First-principles data

Calculations on rock-salt HfN (Fm-3m) (+2.4% uniaxial strain along [111]) with DFT-PBEsol yield a calculated band-gap energy of 0.0 eV. As measured, unstrained HfN (Fm-3m) has a band gap of 0 eV (a metal, no gap).

Calculations on CuCo9WNb (R3m, no. 160) with DFT-r2SCAN yield a crystal density of 10.46 g/cc, a mean nearest-neighbor separation of 2.477 angstrom, an a-axis lattice constant of 5.075 angstrom, a unit-cell edge length c of 18.58 angstrom and a ⟨d⟩ from the Nb site to its 12 NNs of 2.559 angstrom.

With DFT-PBEsol, we obtain for MnRu2Li (Fm-3m) (remark: not the ground state) a Debye temperature ΘD from the average sound velocity of 406.5 K.

Calculations on HfGeO4 (I41/amd, no. 141) with MACE-MPA-0 (machine-learned potential) yield an incompressibility of 199 GPa. When HfGeO4 (I41/a) is measured, the bulk modulus is 242 GPa.